First-principles data

compound; symmetry; functional; remark; energy of mixing from Cs2NaLaCl6 and Cs2NaLaBr6 in the I4/mmm structure [meV/atom]
LaNaCs₂Br₄Cl₂; I4/mmm; PBEsol+D3(BJ); doubtful: the cell and its end members may not have kept one structure; 1.119